[HSE06 ΔSCF on r2SCAN+rVV10 geometries] amorphous SiO2 with 4.1 OH groups/nm², N atom (in a molecule with no bond to the surface; bonded to 2 C; accepting an H bond from O) of intact adsorbed 1,2,4-triazole, coverage 0.69 per nm² (remark: not checked against measurements; one small patch, and a learned potential made the glass; the surface is metastable, as it has a lower form): core-level N 1s binding-energy shift (relative to N bonded to 2 C in gaseous triazole) = 0.32 eV
[RPBE ΔSCF on r2SCAN+rVV10 geometries] bare Ru(0001), Cl atom (in Cl3Mo; bonded to Mo, and to 2 Ru of the surface) of the adsorbed product of the step MoCl4* → MoCl3* + Cl* (earlier: MoCl5 dissociates at its bond to Cl), coverage 0.99 per nm² (remark: not checked against measurements; the product may have lower forms): core-level Cl 2p3/2 binding-energy shift (relative to Cl bonded to H in gaseous HCl, after adding the adsorbate-free surface's work function) = -3.77 eV
[rev-vdW-DF2] surface reaction CH3OH(a) → CH2OH(a) + H(a) on the Si termination of hexagonal MoSi2(10-11): C-H distance in the transition state (breaking bond) = 1.39 Å, magnitude of the transition state's imaginary frequency (rigid slab) = 848 cm-1, net Bader charge on the adsorbate in the transition state = -0.43 e, zero-point correction to the forward barrier = -0.15 eV
[ωB97M-V//ωB97X-D3(BJ)] gas-phase EI fragmentation pathway GaCl3(AsH3) + e⁻ → GaCl2(AsH3) + Cl⁺ + 2e⁻ (remark: not checked against measurements): thermochemical threshold energy at 0 K = 17.29 eV
[rev-vdW-DF2//r2SCAN+rVV10] OH- and NH-terminated β-Si3N4(0001) (6.0 OH/nm², 6.0 NH/nm²), reaction O-H* + HfCp(OMe)3 → O-Hf(C5H5)(OMe)2* + MeOH (HfCp(OMe)3 = (cyclopentadienyl)trimethoxohafnium), 1.50 nm² cell (remark: not checked against measurements; the slab has a lower form): reaction energy (from the separated reactants to the adsorbed products) = -1.38 eV, reaction energy (from the separated reactants to the separated products) = -0.81 eV, desorption energy of the gaseous product = 0.57 eV
[transition-state theory on r2SCAN+rVV10] bare copper(111), reaction HfCpCl3 → Hf(C5H5)Cl2* + Cl* (HfCpCl3 = trichloro(cyclopentadienyl)hafnium) at a full inhibitor layer of aniline (bound by aniline → C6H6N* + ½ H2; 5.4 per nm²), less one molecule per cell,, 1.48 nm² cell, gas at 10 Pa (remark: not checked against measurements; with estimated vibrations): Arrhenius activation energy of the reaction from the adsorbed state (250 °C) = 2.04 eV, log10 of the prefactor of the reaction from the adsorbed state in s⁻¹ (250 °C) = 12.7, log10 of the rate constant of the reaction from the adsorbed state in s⁻¹ (250 °C) = -7.0, log10 of the reverse rate constant in s⁻¹ (250 °C) = -1.2, log10 of the forward rate per site in s⁻¹, ignoring the reverse reaction (250 °C) = -16.4
[optB88-vdW//r2SCAN+rVV10] OH- and H-passivated Si(100)-(2×1) with one of each on every dimer and the OH groups lined up on a single side of the row, reaction Si-H* + aniline → Si-NHPh* + H2, 1.18 nm² cell (remark: not checked against measurements): reaction energy (from the separated reactants to the adsorbed products) = -0.56 eV, reaction energy (from the separated reactants to the separated products) = -0.46 eV, reaction energy (from the separated reactants to the separated products, with the surface annealed) = -0.65 eV, desorption energy of the gaseous product = 0.10 eV
[a collision-limit estimate on ωB97M(2)//PBE0-D3(BJ)] gas-phase reaction Co(acnac)3 → Co(acnac)2 + acnac, acnac: 4-methylamino-3-penten-2-onato (remark: not checked against measurements; the functionals disagree widely; far from the other functionals; a ground state's spin is unsure): log10 of an upper bound on the high-pressure rate constant in s⁻¹ (200 °C) = -5.6, log10 of an upper bound on the high-pressure rate constant in s⁻¹ (300 °C) = -0.5, log10 of an upper bound on the high-pressure rate constant in s⁻¹ (400 °C) = 3.1
[LAK on r2SCAN geometries] amorphous InGaO_x (In/Ga = 1/1), O atom (bonded to 1 In and 2 Ga at 1.82 to 2.19 Å), defect-free, quenched sample 1 (remark: such values missed their lab check; a learned potential made the glass): quadrupole coupling C_Q of ¹⁷O = 6.46 MHz
[B2GP-PLYP-D3(BJ)//ωB97X-D3(BJ)] gas-phase dissociative ionization e⁻ + AlBr3(thf) → AlBr2(thf) + Br⁺ + 2 e⁻, thf: tetrahydrofuran (remark: not checked against measurements): thermochemical threshold energy at 0 K = 16.26 eV
[r2SCAN meta-GGA] a-InGaZnO (In:Ga:Zn = 1:4:1), O atom (bonded to 3 Ga; 3.01 Å from the defect) at interstitial H (charge +1; as a hydroxyl; nearest metals Ga at 2.5 Å, Zn at 2.5 Å, In at 3.0 Å, Ga at 3.4 Å and In at 3.4 Å) (remark: such values missed their lab check; a learned potential made the glass; the sign means little, as η is near 1): quadrupole coupling C_Q of ¹⁷O = 2.60 MHz, field-gradient asymmetry η = 0.94
[rev-vdW-DF2] Ni/Si-terminated NiSi(111) with adsorbed Ni(CH2CHCH) (remark: this method missed its lab check): formation energy (against Ni(s), CH4(g) and H2(g)) = 1.71 eV
[PBEsol on HSE06 geometries] alpha-alumina in R-3c, C substitutional on Al, charge +2, spin 1/2, about C1 symmetry, nucleus: C with 3 O at 1.29 to 1.30 Å, part of the defect, 2.85 Å from the atom with the most spin: isotropic ¹³C hyperfine coupling a = -0.33 MHz, axial ¹³C hyperfine coupling b (A∥ = a + 2b) = 0.54 MHz, net spin on the atom (in its Voronoi cell) = 0.000 electrons
[rev-vdW-DF2] dissociation of adsorbed O2 into 2 adsorbed O atoms on Co/Si-terminated CoSi(100) (remark: not checked against measurements): reaction energy (each species adsorbed separately) = -3.42 eV
[harmonic transition-state theory on rev-vdW-DF2] elementary step CHCHCHCHC* → CHCCHCHC* + H* on the Al-terminated (110) surface of γ-TiAl (remark: this method missed its lab check on barriers; the surface itself rearranges): log10 of the forward rate constant in s⁻¹ (200 °C) = -0.8, log10 of the forward rate constant in s⁻¹ (300 °C) = 1.6, log10 of the forward rate constant in s⁻¹ (400 °C) = 3.2, log10 of the backward rate constant in s⁻¹ (300 °C, per site at unit coverages) = -1.0
[r2SCAN+rVV10] acetone adsorbed on bare α-MoO3(010), coverage 0.77 per nm², intact: net Bader charge on the adsorbate = 0.04 e, vacuum level shift on adsorption = -0.90 eV